Simulation summary

oxygen interstitial defect in amorphous In-Ga-Zn oxide of metal composition In:Ga:Zn = 1:2:1, defect charge -1, three O–Ga bonds of 1.91, 1.91 and 2.05 Å by r2SCAN (remark: a learned potential made the glass) -> AIM charge q(O) of that atom -1.13 e
O interstitial in amorphous InGaZnO4 (cooling rate 3 K/ps), charge -1, with O bonded to Ga at 1.98 Å, In at 2.22 Å by r2SCAN (remark: a learned potential made the glass) -> AIM charge q(O) of that atom -0.97 e
oxygen interstitial defect in amorphous In-Ga-Zn oxide of metal composition In:Ga:Zn = 3:1:2, charge state -1, bonded neighbors of O: Ga (1.92 Å), Ga (1.96 Å), Zn (2.00 Å) by r2SCAN (remark: a learned potential made the glass) -> AIM charge q(O) of that atom -1.13 e
oxygen interstitial defect in amorphous In-Ga-Zn oxide of metal composition In:Ga:Zn = 3:1:1, charge -1, with O bonded to In at 2.21 Å, In at 2.27 Å by r2SCAN (remark: a learned potential made the glass) -> AIM charge q(O) of that atom -0.75 e
oxygen interstitial defect in amorphous In-Ga-Zn oxide of metal composition In:Ga:Zn = 1:3:2, in the -1 charge state, where oxygen bonds to gallium at 1.92 Å and to zinc atoms at 2.07 and 2.43 Å by r2SCAN (remark: a learned potential made the glass) -> AIM charge q(O) of that atom -0.93 e
interstitial O in amorphous In-Ga-Zn oxide (In:Ga:Zn = 4:2:3), charge -1, with O bonded to Zn at 2.03 Å, In at 2.18 Å, In at 2.43 Å, In at 2.65 Å by r2SCAN (remark: a learned potential made the glass) -> AIM charge q(O) of that atom -0.97 e
oxygen interstitial defect in a-In-Zn-O, In/Zn = 2/1, charge state -1, bonded neighbors of O: Zn (1.98 Å), Zn (2.03 Å), In (2.16 Å) by r2SCAN (remark: a learned potential made the glass) -> AIM charge q(O) of that atom -0.97 e
oxygen interstitial defect in a-In-Zn-O, In/Zn = 1/3, charge state -1, bonded neighbors of O: Zn (1.88 Å), Zn (2.12 Å), In (2.15 Å) by r2SCAN (remark: a learned potential made the glass) -> AIM charge q(O) of that atom -0.96 e
oxygen interstitial defect in a-Ga-Zn-O, Ga/Zn = 5/1, defect charge -1, three O–Ga bonds of 1.84, 1.92 and 2.11 Å by r2SCAN (remark: a learned potential made the glass) -> AIM charge q(O) of that atom -1.26 e
interstitial O in amorphous In-Ga oxide (In:Ga = 2:1), charge -1, with O bonded to In at 2.11 Å, In at 2.13 Å, In at 2.26 Å by r2SCAN (remark: a learned potential made the glass; a lower form of another sort isn't counted) -> AIM charge q(O) of that atom -0.99 e
interstitial O in amorphous In-Ga-Zn oxide (In:Ga:Zn = 2:1:3), charge -1, with O bonded to Zn at 1.93 Å, Ga at 1.99 Å, Zn at 2.04 Å, Zn at 2.48 Å by r2SCAN (remark: a learned potential made the glass; a lower form of another sort isn't counted) -> AIM charge q(O) of that atom -1.07 e
oxygen interstitial in a-In2O3, charge -1, with O bonded to In at 2.19 Å, In at 2.19 Å, In at 2.22 Å, In at 2.23 Å by r2SCAN (remark: a learned potential made the glass) -> AIM charge q(O) of that atom -1.28 e
interstitial O in amorphous In-Ga-Zn oxide (In:Ga:Zn = 1:4:1), charge -1, with O bonded to Ga at 1.83 Å, Ga at 1.90 Å, Zn at 2.18 Å by r2SCAN (remark: a learned potential made the glass) -> AIM charge q(O) of that atom -1.33 e
interstitial O in amorphous In-Ga-Zn oxide (In:Ga:Zn = 1:1:2), charge -1, with O bonded to Zn at 1.97 Å, Zn at 1.97 Å, Zn at 2.08 Å, Zn at 2.42 Å by r2SCAN (remark: a learned potential made the glass) -> AIM charge q(O) of that atom -1.15 e
oxygen interstitial defect in amorphous In-Ga-Zn oxide of metal composition In:Ga:Zn = 2:1:2, in the -1 charge state, where oxygen bonds to zinc at 1.92 Å and to indium atoms at 2.15 and 2.53 Å by r2SCAN (remark: a learned potential made the glass) -> AIM charge q(O) of that atom -0.84 e
oxygen interstitial defect in a-In-Zn-O, In/Zn = 1/5, charge -1, with O bonded to Zn at 1.98 Å, Zn at 2.07 Å, In at 2.41 Å, In at 2.57 Å by r2SCAN (remark: a learned potential made the glass) -> AIM charge q(O) of that atom -0.99 e
oxygen interstitial defect in a-In-Ga-O, In/Ga = 1/1, charge -1, with O bonded to Ga at 2.05 Å, In at 2.29 Å by r2SCAN (remark: a learned potential made the glass) -> AIM charge q(O) of that atom -0.83 e
interstitial O in amorphous In-Ga oxide (In:Ga = 1:2), charge -1, with O bonded to Ga at 2.03 Å, Ga at 2.14 Å, In at 2.21 Å by r2SCAN (remark: a learned potential made the glass) -> AIM charge q(O) of that atom -0.95 e
oxygen interstitial defect in amorphous In-Ga-Zn oxide of metal composition In:Ga:Zn = 3:2:1, charge -1, with O bonded to Zn at 2.07 Å, In at 2.08 Å, In at 2.10 Å, Ga at 2.17 Å by r2SCAN (remark: a learned potential made the glass) -> AIM charge q(O) of that atom -1.28 e
oxygen interstitial defect in a-In-Ga-O, In/Ga = 3/1, charge -1, with O bonded to In at 2.10 Å, In at 2.14 Å, In at 2.20 Å, In at 2.39 Å by r2SCAN (remark: a learned potential made the glass) -> AIM charge q(O) of that atom -1.30 e
oxygen interstitial defect in a-Ga-Zn-O, Ga/Zn = 1/2, defect charge -1, three O–Zn bonds of 1.88, 1.98 and 2.03 Å by r2SCAN (remark: a learned potential made the glass) -> AIM charge q(O) of that atom -1.00 e
oxygen interstitial defect in amorphous In-Ga-Zn oxide of metal composition In:Ga:Zn = 2:1:1, defect charge -1, three O–In bonds of 2.11, 2.19 and 2.24 Å by r2SCAN (remark: a learned potential made the glass; a lower form of another sort isn't counted) -> AIM charge q(O) of that atom -0.92 e
oxygen interstitial defect in amorphous In-Ga-Zn oxide of metal composition In:Ga:Zn = 5:1:3, in the -1 charge state, where oxygen bonds to zinc at 1.96 Å and to indium atoms at 2.13 and 2.16 Å by r2SCAN (remark: a learned potential made the glass) -> AIM charge q(O) of that atom -0.94 e
oxygen interstitial defect in a-In-Zn-O, In/Zn = 1/2, charge -1, with O bonded to Zn at 1.95 Å, In at 2.21 Å, Zn at 2.25 Å, Zn at 2.36 Å by r2SCAN (remark: a learned potential made the glass) -> AIM charge q(O) of that atom -1.02 e